When an atomically thin sheet of Ag1 S2 (Fmmm) (number of layers: 3) is calculated with HSE06+D3(BJ), the E_vac − EF is 5.57 eV.

When the (110) surface of Ag9Cu (P4/m) (18.0 Å film) is calculated with SCAN+rVV10, the E_vac − EF is 4.17 eV.